Computed values

Calculations on the bond-breaking step RuCl4* → RuCl3* + chlorine adatom on ruthenium (0001) with a preadsorbed C2H5 density of 4.9 nm⁻² (cell cross-section 1.02 nm^2) with harmonic transition-state theory on optB88-vdW//rev-vdW-DF2 (remark: the same calculation in rev-vdW-DF2 missed its lab check on clean surfaces' barriers; the layer has a lower arrangement that the search missed; the barrier may be too high, as the path starts above the reactants' lowest state; the layer rearranges into a higher form than its reference, and a lower one may exist; the search may have missed a lower arrangement of the layer; any barrier to entering the layer is left out; may be too fast, as any rise to the separated fragments isn't counted) yield a log10 of the reaction probability per collision from the gas (300 °C, if the layer doesn't block it) of 0.0.
With PBEsol ΔSCF on r2SCAN+rVV10 geometries, we obtain for an N atom (in a molecule with no bond to the surface; bonded to 2 H and N; accepting an H bond from O, donating an H bond to O) of intact adsorbed Me2NNH2 on α-cristobalite SiO2(101) with 4.9 single silanols per nm² (coverage 0.61 per nm²) (remark: not checked against measurements) a core-level N 1s binding-energy shift (relative to N bonded to 2 H and N in gaseous Me2NNH2) of 0.82 eV.
With rev-vdW-DF2, we obtain for H in-diffusion at Ni/Si-terminated NiSi(010) (cell convention b < a < c, the least tightly bound atom in a 10.4 H/nm² overlayer (6 per cell), the others kept adsorbed, most stable site on the surface → most stable site with depth d ≤ 2.15 Å) (remark: not checked against measurements) an overall barrier (without zero-point energy) of 1.10 eV, a zero-point correction to the barrier of 0.03 eV and a rate prefactor (300 °C) of 7.3e+12 s⁻¹.
Calculations on a lone Co adatom at a step of Nb(110) whose edge runs along a close-packed row with transition-state theory on RPBE with PBEsol's prefactor (remark: the same calculation in r2SCAN+rVV10 missed its lab check on barriers; functionals disagree on its spin; the slab's magnetism may be an artefact; the prefactor is assumed, and may be tenfold off) yield a rate per path of descending the step by exchange (25 °C) of 76000 s⁻¹, a rate per path of descending the step by exchange (100 °C) of 2.4e+06 s⁻¹, a rate per path of descending the step by exchange (250 °C) of 1.2e+08 s⁻¹ and a rate per path of descending the step by exchange (400 °C) of 1e+09 s⁻¹.
With r2SCAN+rVV10, we obtain for one H2 molecule in GeSe glass (most stable site in a single supercell, center 3.42 Å from the nearest unperturbed host atom, shortest guest–host distance d(H–Se) = 3.21 Å) (remark: not checked against measurements; a learned potential made the glass) a solution energy (from the free gas, negative if bound) of -0.13 eV and a zero-point correction to the solution energy of 0.05 eV.
With LAK on r2SCAN geometries, we obtain for an In atom (bonded to 5 O; 3.77 Å from the defect) at an O vacancy with one H 3.9 Å away (charge -1; as H on metal; the missing O was bonded to 1 In, 2 Ga and 1 Zn; the metals nearest to the vacant site are Ga at 1.8 Å, In at 2.0 Å, In at 2.2 Å, Zn at 2.5 Å and In at 3.2 Å) in a-InGaZnO (In:Ga:Zn = 1:2:1) (remark: such values missed their lab check, which had only other elements; a learned potential made the glass; the structure isn't a minimum in HSE06; metals trap two of the electrons, and in HSE06 such forms are almost never as stable as charge +1) a quadrupole coupling C_Q of ¹¹⁵In of -249 MHz.
With r2SCAN on r2SCAN+rVV10 geometries, we obtain for intact adsorbed EtOH on F-terminated amorphous HfO2 (6.7 F nm⁻²) (adsorbate coverage of 0.84 per nm²) (remark: one small patch, and a learned potential made the glass; the surface is metastable, as it has a lower form; a bond of the surface opens) a shift of the vacuum level by the adsorbate (relative to the adsorbate-free surface) of -0.60 eV.
With r2SCAN, we obtain for Pca2₁ Hf0.75Zr0.25O2 with 6.25% Al on cation sites, compensated by vacancies on 1.56% of O sites (stress-free, single Hf23Zr7Al2O63 special quasirandom structure, collective polarization reversal through the nonpolar tetragonal intermediate) (remark: the same calculation in r2SCAN+rVV10 missed its lab check; the tetragonal structure is distorted; real films switch at far lower fields) an intrinsic coercive field from the path's steepest slope (forward) of 10.2 MV/cm and an intrinsic coercive field from the path's steepest slope (backward) of 7.3 MV/cm.
Calculations on the surface reaction CHCHCHCHCH(ads) + O(ads) → CHCHCCHCH(ads) + OH(ads) on Rh(100) with harmonic transition-state theory on r2SCAN+rVV10//rev-vdW-DF2 (remark: the same calculation in rev-vdW-DF2 missed its lab check on barriers) yield a log10 of the forward rate constant in s⁻¹ (200 °C, per site at unit coverages) of -0.2, a log10 of the forward rate constant in s⁻¹ (300 °C, per site at unit coverages) of 2.2, a log10 of the forward rate constant in s⁻¹ (400 °C, per site at unit coverages) of 3.9 and a log10 of the backward rate constant in s⁻¹ (300 °C, per site at unit coverages) of -1.3.
With r2SCAN, we obtain for an O atom (bonded to 4 Zn; 2.78 Å from the defect) at interstitial H (charge -1; as H on metal; nearest metals Zn at 1.6 Å, In at 1.9 Å, Zn at 2.1 Å, Zn at 2.6 Å and Zn at 3.2 Å) in amorphous In-Zn oxide (In:Zn = 1:2) (remark: such values missed their lab check; a learned potential made the glass; usually not the lowest form at this charge) a quadrupole coupling C_Q of ¹⁷O of 1.86 MHz and a field-gradient asymmetry η of 0.73.
With HSE06, we obtain for wurtzite GaN co-doped with Be (25% of cation sites) and Zr (25% of cation sites) (fully relaxed, single Ga24Be12Zr12N48 SQS, single domain) (remark: the same calculation in r2SCAN+rVV10 missed its lab check) a piezoelectric constant d33 of 10.3 pm/V, a piezoelectric constant d31 of -3.4 pm/V, a piezoelectric constant d15 of 0.0 pm/V and a piezoelectric constant d33,f of a clamped film (along c) of 7.31 pm/V.
Calculations on the reaction Ti(N(CH3)2)2Cl2* → Ti(N(CH3)2)Cl2* + N(CH3)2* on Si-terminated C54-TiSi2(111) precovered with 7.3 CH3 per nm² (1.36 nm² cell) with RPBE//rev-vdW-DF2 (remark: the layer has a lower arrangement that the search missed; the surface itself rearranges; counts from the reactant's rearranged layer; the top may be too high, as its layer is in a higher form than the reactant's; may include a further rebuilding of the surface; a lower path, on which other bonds change too, may exist; it binds differently on the clean surface) yield an energy of the transition state less that on the clean surface, both relative to the gas of 5.74 eV.
Calculations on an O atom (bonded to 1 H at 0.97 Å and 2 Hf at 2.13 to 2.18 Å; bonded to the added H; 4.4 Å into the amorphous HfO2 from the interface) at an O vacancy with added H (charge +3; 5.1 Å into the amorphous HfO2 from the interface) in a stack of amorphous HfO2 film on amorphous InGaZn4O7 with r2SCAN ΔSCF on HSE06 geometries (remark: atoms' shifts narrowly missed their lab check; one small model of the interface; includes a wider rearrangement of the stack; atoms move off their sites; the passivant doesn't stay bonded at the defect; the defect has rebonded away from its first site) yield a core-level O 1s binding-energy shift (relative to the same atom without the defect) of 2.52 eV.
With r2SCAN+rVV10//rev-vdW-DF2, we obtain for the elementary step Ir(hfac)* + O* → Ir(CF3C(O)CC(CF3)O)* + OH* on the Ir(100) surface (hfac: hexafluoroacetylacetonate) (remark: the same calculation in rev-vdW-DF2 missed its lab check) an activation barrier from the separately adsorbed reactants of 1.23 eV.
With HSE06 on r2SCAN geometries, we obtain for an O atom (bonded to 1 In, 1 Ga and 1 Zn; 3.52 Å from the defect) at an O vacancy with one H 2.3 Å away (charge -1; as H on metal; the missing O was bonded to 2 In and 1 Ga; the metals nearest to the vacant site are Ga at 1.4 Å, In at 1.8 Å, In at 2.2 Å, Ga at 3.3 Å and Zn at 3.5 Å) in a-InGaZnO4 (cooling rate 3 K/ps) (remark: such values missed their lab check; a learned potential made the glass; metals trap two of the electrons, and in HSE06 such forms are almost never as stable as charge +1) a quadrupole coupling C_Q of ¹⁷O of 3.95 MHz.
Calculations on an ordered monolayer of the alcohol C10H5F17O (R-OH → RO* + ½ H2, R = 1H,1H,2H,2H-perfluorodecyl) on bare Mo(110) substrate (3.58 molecules per square nanometre, with 1 in the computational cell) with optB88-vdW on rev-vdW-DF2 geometries (remark: not checked against measurements; noisy by about 0.05 eV) yield a work function of the uncoated surface of 4.85 eV.